Simulation summary

| Compound | Space group | System | Method | Energy of formation [eV] |
|---|---|---|---|---|
| GaAlSb2 | R3m | neutral Ga-on-Sb antisite (next to 3 Al and 1 Ga), 28 atoms per supercell, pure elements as reference | PBE | 1.7 |